{"formula": "IrRhP", "sg": "F-43m, cubic", "xc": "r²SCAN", "shear modulus [GPa]": 102, "Young modulus [GPa]": 271, "Poisson ratio": 0.34, "density ρ [g cm⁻³]": 12.8, "inverse volume compressibility [GPa]": 275, "elastic anisotropy (universal index)": 2.7}
{"formula": "NbZr2B6", "sg": "P6/mmm, hexagonal", "xc": "r²SCAN", "average volume of zirconium atoms by Bader partitioning [Å^3]": 11.5, "average volume of niobium atoms by Bader partitioning [Å^3]": 12.3, "average volume of boron atoms by Bader partitioning [Å^3]": 9.0}
{"formula": "CuZnTe2", "sg": "R3m", "xc": "r2SCAN+rVV10", "ΔEf [eV per atom]": -0.26}
{"formula": "β-zinc molybdate", "xc": "r²SCAN", "bulk modulus B0 [GPa]": 148}
{"formula": "GdCo2Si2", "sg": "I4/mmm", "xc": "r²SCAN", "electric field gradient Vzz at Gd [×10²¹ V/m²]": -4.79, "EFG asymmetry (Gd)": 0.00, "magnitude of CQ(Gd) [MHz]": 147, "highest zero-field quadrupole resonance frequency of the Gd nuclei [MHz]": 73.5, "electric field gradient Vzz at Co [×10²¹ V/m²]": -3.90, "EFG asymmetry (Co)": 0.00}
{"formula": "HfCoCsS3", "sg": "P2_1/m, monoclinic", "xc": "r²SCAN", "magnitude of the spin contribution to the cobalt magnetic moment in the presence of SOC [μ_B]": 1.73}
{"formula": "Ti2AuIn", "sg": "Pmmm", "xc": "r²SCAN", "magnetization M [Bohr magnetons per atom]": 0.00}
{"formula": "C19H12O2S", "sg": "P-1, triclinic", "xc": "r2SCAN + SOC", "valence-band spin splitting [meV]": 0.00, "linear-in-k valence-band spin-splitting parameter [eV Å]": 0.00, "conduction-electron spin splitting [meV]": 0.00, "spin-splitting strength α in the conduction band [eV Å]": 0.00}